Calculated properties

LDA gives the (11-20) facet of MgSc2O [R3m] (8.0 Å thick) a work function of 3.28 eV. optB86b-vdW gives S substituting for P (next to 3 Pd) in La2PtPdP2 [P-6m2] (1 in 8) (remark: doubtful: it includes the strain energy of another functional's geometry) a substitution energy of -0.41 eV.